Computed values

When the (100) surface plane of BiBa₄I₅ (Immm, orthorhombic) (film 5.2 angstroms in thickness) is calculated with HSE, the conduction band minimum below the vacuum level is 2.0 eV.

When a sheet of ordered W₀.₅Mo₀.₅TeS₀.₅Se₀.₅ is calculated with PBE0@PBE (remark: doubtful), the conduction band minimum below the vacuum level is 3.2 eV.